Computed values

Crystal; Space group; System; Functional; Remark; Result
cubic diamond (C); -; Fe in an interstitial position, in the lowest-energy configuration along its migration path; DFT-PBEsol; "a rival form or path lies close; the same calculation in r2SCAN missed its lab check"; "lowest eigenvalue of the elastic dipole tensor in charge state 0 (positive for lattice expansion) 19.3 eV; middle principal value of the elastic dipole tensor Pij at q = 0 (positive = expands the crystal) 37.7 eV; largest principal value of the elastic dipole tensor in charge state 0 (positive for lattice expansion) 70.3 eV"
elementary step N₂* → 2N* on Mo(110) with a F precoverage of 10.7 × 10¹⁴ atoms/cm²; -; A = 1.12 nm²; r2SCAN+rVV10//rev-vdW-DF2; "the same calculation in rev-vdW-DF2 missed its lab check on clean surfaces' barriers; the layer has a lower arrangement that the search missed; the layer rearranges into a higher form than its reference, and a lower one may exist"; ΔETS relative to the clean surface (gas-phase reference for both) 0.76 eV
zinc-blende GaP; F-43m; H on P's site, charge +2, H relaxed off the site, no free-carrier scattering, 1e20 defects/cm³; r2SCAN + T-matrix and Boltzmann transport; "this method missed its lab check on dopants that give free carriers; rough, as an atom is too loosely held to be harmonic"; "avg. phonon-defect scattering rate (ΔM only, f = 0.5 THz) 0.0016 ns⁻¹; avg. phonon-defect scattering rate (ΔM only, f = 1 THz) 0.027 ns⁻¹; avg. phonon-defect scattering rate (ΔM only, f = 1.5 THz) 0.15 ns⁻¹; avg. phonon-defect scattering rate (ΔM only, f = 2 THz) 0.53 ns⁻¹; avg. phonon-defect scattering rate (ΔM only, f = 3 THz) 4.6 ns⁻¹"
SiBr* + H* → HBr* + Si* on the silicon-terminated (10-12) surface of TaSi₂; -; -; r2SCAN+rVV10//rev-vdW-DF2; not checked against measurements; reaction energy at infinite separation of the adsorbed species 1.59 eV
F substitutional at the Se site of freestanding single-layer 1T-SnSe₂; -; -; DFT-HSE06; "depends on the cell's size; not checked against measurements"; formation enthalpy of the neutral defect with respect to F₂(g) and Se(s) -2.17 eV
Si(100)-(2×1), with one H on each dimer atom; -; reaction Ru(cymene)(chd) → Ru(cymene)* + chd (Ru(cymene)(chd) = (1,3-cyclohexadiene)(p-cymene)ruthenium), 1.18 nm² cell; r2SCAN+rVV10; not checked against measurements; E(separated products) − E(separated reactants) 0.07 eV
glassy InGaZnO₄; -; "O atom (bonded to 1 In and 2 Ga; 2.46 Å from the defect) at an O vacancy holding one H (charge -1; as H on metal; the missing O was bonded to 1 In, 1 Ga and 1 Zn; nearest metals In at 1.9 Å, Ga at 2.1 Å, Zn at 2.1 Å, Ga at 2.8 Å and Ga at 3.2 Å)"; LAK on r2SCAN geometries; "such values missed their lab check; a learned potential made the glass; it may ionize in a larger cell; metals trap two of the electrons, and in HSE06 such forms are almost never as stable as charge +1"; ¹⁷O QCC (C_Q) 6.32 MHz
Q³ α-cristobalite SiO₂(101) surface (4.9 SiOH nm⁻²); -; "band of the Si-O stretch of OH bonded to Mo and Si (mixed with the motion of the slab's own bonds; one mode per cell) at the reacting site after the step Mo(CO)6 → Mo(CO)5* + CO, simulation cell of 1.6 nm²"; DFT-PBEsol; "not checked against measurements; the product may have lower forms; rough, from few k-points"; IIR per cell (in-plane, x + y) 5.3 km/mol
T-phase (P42/nmc) ZrO₂ (100) film with 8 layers of metal ions and vacuum on both sides; -; HCl adsorbed on both surfaces at 3 per 37 Å² each, indexed to lattice parameters 3.6, 3.6 and 5.2 Å; r2SCAN+rVV10; "not checked against measurements; some molecules are loosely bound and turn easily; sensitive to the arrangement of H; the k-mesh can miss a band edge"; electron affinity (EA) based on the bulk conduction band edge, averaged over the top and bottom surfaces 3.98 eV
wurtzite AlN with Zn on 18.8% of the cation sites and compensating vacancies on 6.25% of the N sites; -; fully relaxed, single Al₃₉Zn₉N₄₅ SQS, single domain; DFT-HSE06; not checked against measurements; "elastic constant C11 321 GPa; elastic constant C12 122 GPa; elastic constant C13 100 GPa; elastic constant C33 303 GPa; elastic constant C44 94 GPa"
W(110) (clean surface); -; "O atom (bonded to C; one of 3 alike) of intact adsorbed Mo(CO)6, θ = 0.88 nm⁻²"; r2SCAN ΔSCF on r2SCAN+rVV10 geometries; "not checked against measurements; at best metastable, as a reacted form is lower; a charge-transfer final state, so the main line may lie higher"; "chemical shift ΔEb of the O 1s photoelectron line against C-bonded O in Mo hexacarbonyl vapour, on adding the substrate's work function before adsorption -2.05 eV; final-state (screening) part of the O 1s shift (relative to O bonded to C in gaseous hexacarbonylmolybdenum, after adding the adsorbate-free surface's work function) -2.36 eV"
initially bare bixbyite In2O3(111), after replacing 10.1 O per nm² by S; -; reaction O(surface) + H2S(g) → S(surface) + H2O(g), cell area 1.78 nm²; (RPA+rSE)@PBEsol//r2SCAN+rVV10; "not checked against measurements; a rebuilt layer, which a real surface needn't reach"; avg. reaction energy, zero to current coverage -0.33 eV
adlayer of CO on Si-terminated IrSi(011) (axes b < a < c); -; A = 1.57 nm²; rev-vdW-DF2; -; "work function for an areal density of 10.2 adsorbates per nm² 5.15 eV; layer-averaged Bader charge of the adsorbates at a surface density of 10.2 nm⁻² -0.31 e; work function for an areal density of 12.7 adsorbates per nm² 4.99 eV; layer-averaged Bader charge of the adsorbates at a surface density of 12.7 nm⁻² -0.29 e"
ordered Hf₀.₅Zr₀.₅O₂; Pc, #7; Ga at the Hf position paired with an O vacancy, polar orthorhombic phase, Hf and Zr in alternate (001) planes, charge +1, on the O site with 2 Hf at 2.04 to 2.14 Å and 1 Zr at 2.17 Å, atom: Ga with 6 O at 1.89 to 2.46 Å, part of the defect; DFT-r2SCAN; -; QTAIM atomic charge of Ga in the ground state 1.96 e
the reaction CFO* → CF* + O* on Ir(211); -; -; optB88-vdW//rev-vdW-DF2; not checked against measurements; reaction energy at infinite separation of the adsorbed species -0.03 eV
a-Ga-Zn-O (cation ratio Ga:Zn = 2:1); -; "Zn atom (neighbours O at 1.91, 1.95, 2.05 and 2.09 Å; nearest metal Ga at 2.85 Å; 5.24 Å from the defect) at an O vacancy holding one H (charge 0; as H on metal; the missing O was bonded to 2 Ga and 1 Zn; nearest metals Ga at 1.7 Å, Ga at 2.1 Å, Zn at 2.2 Å, Ga at 3.1 Å and Ga at 3.3 Å)"; DFT-r2SCAN; "not checked against measurements; a learned potential made the glass; it may ionize in a larger cell; the isotropic part lacks core polarization; this form is never the stable one in HSE06"; "a_iso(⁶⁷Zn) 18.9 MHz; principal ⁶⁷Zn HFCC (smallest in magnitude) 17.9 MHz; intermediate-magnitude principal value of the ⁶⁷Zn hyperfine tensor 18.3 MHz; ⁶⁷Zn hyperfine coupling Azz (largest-magnitude principal value) 20.5 MHz"
inverse spinel Zn₂SnO₄; P4₁22, #91; Ge at the Sn position; r2SCAN with HSE06 band edges; -; only thermodynamically stable charge state 0.00 e
the 180° domain wall on (21-30) in wurtzite AgI; -; an IDB* with a kink every 2½ cells, whose step moves those kinks; DFT-r2SCAN; not checked against measurements; "DW energy 22.5 mJ/m²; domain-wall motion barrier per unit wall area 20.9 mJ/m²; ΔP across the domain wall 42.5 μC cm⁻²"
polar o-Hf₀.₅Zr₀.₅O₂ co-doped on the cation sublattice with Sc (12.5%) and Ta (12.5%); -; σ = 0, Hf₁₂Zr₁₂Sc₄Ta₄O₆₄ SQS (one configuration), monodomain, direction 1 = longest axis, direction 3 = +P defined from the fluorite structure; r2SCAN+rVV10; not checked against measurements; "piezoelectric coefficient d33 -2.2 pm/V; piezoelectric coefficient d31 -3.8 pm/V; piezoelectric coefficient d32 -2.3 pm/V; piezoelectric coefficient d15 -3.6 pm/V; piezoelectric coefficient d24 7.2 pm/V; effective d33,f of a film clamped by its substrate, along c -3.96 pm/V"
gas-phase reaction e + IrI → I⁺ + Ir + 2e; -; -; r2SCAN-D4//ωB97X-D3(BJ); "not checked against measurements; includes a large, rough spin-orbit shift"; thermodynamic threshold energy at 0 K 13.14 eV
pair of neutral V and Rb atoms in vacuum; -; lowest electronic state found, classical scattering, repulsive part of the potential, vs. center-of-mass energy; scalar-relativistic PBE0; not checked against measurements; "momentum transfer cross-section σmt at a collision energy of 100 eV 4.09 Å²; momentum transfer cross-section σmt at a collision energy of 300 eV 2.48 Å²; momentum transfer cross-section σmt at a collision energy of 1000 eV 1.29 Å²; momentum transfer cross-section σmt at a collision energy of 3000 eV 0.627 Å²"
SrTiO₃/CaHfO₃ superlattice (perovskite structure, (001) orientation); -; 1 and 1 cation planes in turn, stress-free, space group Pc, pseudocubic axes a ≤ b, single domain at 0 K and fixed strain; DFT-PBEsol; "the same calculation in r2SCAN+rVV10 missed its lab check; the cell is polar, so this may be a frozen ferroelectric's response; omits the quantum motion that keeps real SrTiO3 non-polar"; "lowest principal static dielectric constant 31.6; middle eigenvalue of ε_static 48.8; maximum principal static relative permittivity 73.5"
reactant complex of the gas-phase reaction CH3C(O)OH + SiH(NH2)3 → H2 + Si(NH2)3(OC(O)(CH3)); -; "singlet; second reactant: a molecular model of a hydride on nitride; surface modeled: silicon nitride"; ωB97M-V//ωB97X-D3(BJ); not checked against measurements; enthalpy minus the summed enthalpies of the isolated reactants, all at 298 K -43.1 kJ/mol
F-for-O substitution in amorphous In-Zn oxide with 1 In to every 2 Zn; -; in place of an O atom that was bonded to two Zn (1.95, 2.03 Å) and two In (2.12, 2.51 Å); HISS; "a learned potential made the glass; not checked against measurements; one site in one model"; trap depth Ec − Et (-1/+1) -0.74 eV
L12 Al3Li(111) under a thin melt-quenched TiN layer; -; 43×10¹⁸ atoms/m² layer, arithmetic mean of 2 samples, lateral supercell area 111 Å²; PBEsol + Boltzmann transport; "the same calculation in r2SCAN missed its lab check on pure metals; a learned potential made the layer; so thin a layer can crystallize, which makes the result depend on the cell"; "diffusivity of surface scattering, 1 - p (0 if perfectly specular) 0.913; resistivity increase due to surface scattering times film thickness, per surface, for thick films 12.91 μΩ cm nm"
gaseous MoF3(NH2); -; name: amidotrifluoromolybdenum; B2GP-PLYP-D3(BJ)//ωB97X-D3(BJ); the singlet is spin-contaminated, so the true gap may differ much; ΔE_elec(singlet − triplet) 0.24 eV
SiH2(NMe2)2 adsorbed on β-Si3N4(0001) with 6.0 NH2 and 6.0 NH per nm²; -; coverage 0.67 per nm², intact; r2SCAN+rVV10; -; shortest nonbonded H···H distance between adsorbate and surface 2.30 Å
N₂O(ads) → NO(ads) + N(ads) on Ru(0001) at a PhEt precoverage of 1.3 nm⁻²; -; 1.59 nm² cell, PhEt: ethylbenzene; RPBE//rev-vdW-DF2; "the clean surface's value is doubtful; the clean surface's cell may differ in width"; ΔETS relative to the clean surface (gas-phase reference for both) 0.08 eV
CH₃CH₂CHC_ad → CH₃CHCHC_ad + H_ad on Al-terminated γ-TiAl (110); -; -; harmonic transition-state theory on rev-vdW-DF2; this method missed its lab check on barriers; "log10 of the forward rate coefficient in s⁻¹ at 200 °C 3.6; log10 of the forward rate coefficient in s⁻¹ at 300 °C 5.2; log10 of the forward rate coefficient in s⁻¹ at 400 °C 6.4; log10 of the reverse reaction rate per site in s⁻¹ at unit coverages and 300 °C 3.0"
amorphous In-Ga-Zn oxide (In:Ga:Zn = 2:3:1); -; O atom (of those within 4 Å) whose 1s level changes most at an O vacancy (charge +2); HSE06 ΔSCF on r2SCAN geometries; "not checked against measurements; a learned potential made the glass; some sites include a lasting rearrangement of the glass"; O 1s ΔBE spread (1σ over 7 sites) 0.40 eV
hydroxylated (-111) face of monoclinic-phase HfO₂ bearing 2.3 terminal and 2.3 bridging OH groups per square nanometer; -; "O atom (in C2H7HfO3; bonded to C and Hf, and to Hf of the surface; one of 2 alike) of the adsorbed product of the step O-Hf(OMe)3* + H2O → O-Hf(OH)(OMe)2* + MeOH (earlier: Hf(OMe)4 monomer binds at O-H and loses OMe as MeOH), θ = 0.76 nm⁻²"; r2SCAN on r2SCAN+rVV10 geometries; the product may have lower forms; "Q_Bader of O (ground state) -1.25 e; q_Bader(O) with the core hole (hole charge included) -0.73 e; adsorbate's uptake of Bader electrons in response to core ionisation (overstates the charge transfer) 0.22; range of initial-state O 1s core-level shifts among like atoms (max − min) 0.21 eV"
reaction [TeOF(OH)₄]⁻(aq) ⇌ [TeO₂F(OH)₃]²⁻(aq) + H⁺(aq); -; -; PBE0-D3(BJ)/SMD//B3LYP-D4 with 12 explicit outer waters; "the same calculation in ωB97M-V/SMD missed its lab check; the method's mean absolute error on like measurements is 2.2 log units"; −log Ka at 25 °C 7.4